Calculations on an O atom (bonded to 2 In and 1 Ga; 2.79 Å from the defect) at an O vacancy (charge +2; the missing O was bonded to 1 In, 1 Ga and 1 Zn; nearest metals Zn at 2.3 Å, In at 2.6 Å, Ga at 2.7 Å, Zn at 3.2 Å and In at 3.4 Å) in amorphous InGaZnO4 with LAK on r²SCAN geometries (remark: such values missed their lab check; a learned potential made the glass) yield a ¹⁷O quadrupole coupling C_Q (eQV_zz/h) of 4.83 MHz.